[r2SCAN with HSE06 band edges] BiAgS2 (R-3m), Va_Ag defect: trap level Et − Ev (-/0) = 0.00 eV, trap depth Ec − Et (-/0) = 1.11 eV
[r2SCAN with HSE06 band edges] Al5As3S3 (Pmm2), S_As defect, Wyck. 1c, x/a = 0.5, y/b = 0, z/c = 0.26: trap level Et − Ev (0/+) = 2.24 eV, trap depth Ec − Et (0/+) = 0.07 eV, trap level Et − Ev (-/0) = 2.26 eV, trap depth Ec − Et (-/0) = 0.05 eV